Simulation summary

triclinic HgSb2F12 (space group P-1, #2) by r2SCAN+rVV10 => E_exf per unit area 17.0 meV/Å², energy cost per atom of exfoliating a layer 29 meV per atom, monolayer ionization energy 11.05 eV
trigonal Fe2MnI6Br2 (space group P-3, #147) by r2SCAN+U+rVV10 => E_exf per unit area 11.1 meV/Å², energy cost per atom of exfoliating a layer 45 meV per atom, monolayer ionization energy 7.05 eV
PtSeO3 (space group P21/m) by r2SCAN+rVV10 => E_exf per unit area 26.6 meV/Å², energy cost per atom of exfoliating a layer 74 meV per atom, monolayer ionization energy 5.07 eV
trigonal Cu2Ca3Ge2P4 (space group P-3m1, #164) by r2SCAN+rVV10 => E_exf per unit area 26.8 meV/Å², energy cost per atom of exfoliating a layer 32 meV per atom, E_exf (lower-energy stacking) 52.3 meV/Å², monolayer density of states at the Fermi level 0.06 per eV per atom, valence–conduction band overlap in the monolayer 0.06 eV